DFT results

Task: estimate the HSE06 result for a neutral Y interstitial (Yᵢ) in Y₂Au₂In in P4/mbm, tetragonal (30 atoms per supercell, pure elements as reference) (remark: doubtful: it includes the strain energy of another functional's geometry).
Answer: energy of formation 1.27 eV

Task: estimate the OFR2 result for neutral antisite Sn on the Hg sublattice (SnHg) in Cu₂HgSnSe₃Te in Cm, monoclinic (32 atoms per supercell, pure elements as reference) (remark: doubtful: it includes the strain energy of another functional's geometry).
Answer: energy of formation 0.52 eV

Task: estimate the MACE-MPA-0 (machine-learned potential) result for a neutral Hf vacancy (site 2 of 2) in Hf3TiIr12 in P4/mmm (32-atom cell, from the pure elements).
Answer: energy of formation 5.67 eV

Task: estimate the rVV10 result for a neutral Ti-on-Pt antisite (site 2 of 2) in TiPt3Se8 in P-3m1 (36-atom cell, from the pure elements).
Answer: energy of formation -1.52 eV

Task: estimate the r2SCAN+rVV10 result for a neutral Se vacancy (VSe) in Li₂HgSiSe₄ in I4̄2m, tetragonal (32 atoms per supercell, pure elements as reference).
Answer: energy of formation 2.68 eV

Q: What does PBEsol give for a neutral Zr vacancy (VZr) in MgZr₂Pt₂ in P4/mbm, tetragonal (30 atoms per supercell, pure elements as reference)?
A: The energy of formation is 3.61 eV.

Q: What does PET-OMat-S (machine-learned potential) give for a neutral Ga vacancy (VGa) in Ba₂GaAsO in P1̄, triclinic (30 atoms per supercell, pure elements as reference)?
A: The energy of formation is 0.81 eV.

Task: estimate the BEEF-vdW result for a neutral Pb interstitial in Pb2Se5 in P1 (35-atom cell, Pb-rich) (remark: doubtful: it includes the strain energy of another functional's geometry).
Answer: energy of formation -0.04 eV